Calculated properties

La2Pd2SiGe3 in Amm2, No. 38 by r2SCAN+SOC (remark: doubtful: it includes the strain energy of another functional's geometry) -> energy relative to the composition-weighted average of LaPdGe2 and LaPdSi2 in their Cmcm forms 14.33 meV atom⁻¹
LaPdSiGe in Amm2, No. 38 by optB88-vdW (remark: doubtful: it includes the strain energy of another functional's geometry) -> energy relative to the composition-weighted average of LaPdGe2 and LaPdSi2 in their Cmcm forms 11.19 meV atom⁻¹
La2Pd2Si3Ge in Amm2, No. 38 by r2SCAN+SOC (remark: doubtful: it includes the strain energy of another functional's geometry) -> energy relative to the composition-weighted average of LaPdGe2 and LaPdSi2 in their Cmcm forms -11.17 meV atom⁻¹